8-formula-unit BaTiO3 perovskite supercell with 1 Pb substituted for Ba, stress-free, space group R3m, pseudocubic axes a ≤ b ≤ c by DFT-PBEsol (remark: the same calculation in PBEsol on the r2SCAN+rVV10 structure missed its lab check) -> optical permittivity along a 6.19, optical permittivity along b 6.19, optical permittivity along c 6.19
periodic (110) heterostructure of alternating BaTiO3 and BaZrO3 perovskite layers, 3 and 1 cation planes in turn, stress-free, space group Pmm2, pseudocubic axes a ≤ b by PBEsol on r²SCAN+rVV10 geometries (remark: this method missed its lab check) -> optical permittivity along a 5.87, optical permittivity along b 5.87, optical permittivity along c 5.24
BaZrO3 perovskite (2 Ta_Zr + 1 Ba vacancy per 8 f.u.), lowest arrangement found, stress-free, space group R-3m, pseudocubic axes a ≤ b ≤ c by PBEsol on r²SCAN+rVV10 geometries (remark: this method missed its lab check) -> optical permittivity along a 4.97, optical permittivity along b 4.97, optical permittivity along c 4.97
rutile TiO2 with 1 Mg for Ti and 2 Sb for Ti in 16 formula units, lowest arrangement found, stress-free, space group Fmm2, the ideal rutile cell's axes a ≤ b by DFT (LDA) (remark: the same calculation in PBEsol on the r2SCAN+rVV10 structure missed its lab check; the rutile cell can't hold a distortion that may lower it) -> optical permittivity along a 6.50, optical permittivity along b 6.50, optical permittivity along c 7.72
8-formula-unit KTaO3 perovskite supercell with 2 Na substituted for K, one quasi-random cell, stress-free, space group P4/mmm, pseudocubic axes a ≤ b ≤ c by DFT-PBEsol (remark: the same calculation in PBEsol on the r2SCAN+rVV10 structure missed its lab check) -> optical permittivity along a 5.40, optical permittivity along b 5.40, optical permittivity along c 5.40
Ca-alloyed RP Sr4Ti3O10 (2 Sr → Ca per 2 f.u.), lowest arrangement found, stress-free, space group Pc, the ideal Ruddlesden-Popper cell's axes a ≤ b by DFT (LDA) (remark: the same calculation in PBEsol on the r2SCAN+rVV10 structure missed its lab check; the Ruddlesden-Popper cell can't hold tilts that may lower it) -> optical permittivity along a 5.70, optical permittivity along b 5.70, optical permittivity along c 5.52
perovskite SrZrO3 with 1 Si for Zr in 8 formula units, stress-free, space group R-3, pseudocubic axes a ≤ b ≤ c by DFT-PBEsol (remark: the same calculation in PBEsol on the r2SCAN+rVV10 structure missed its lab check) -> optical permittivity along a 4.63, optical permittivity along b 4.63, optical permittivity along c 4.63
perovskite BaTiO3:Ca,Zr (2 Ca_Ba + 2 Zr_Ti per 8 f.u.), one quasi-random cell, stress-free, space group Cm, pseudocubic axes a ≤ b ≤ c by DFT-PBEsol (remark: the same calculation in PBEsol on the r2SCAN+rVV10 structure missed its lab check; its symmetry isn't settled) -> optical permittivity along a 5.55, optical permittivity along b 5.55, optical permittivity along c 5.13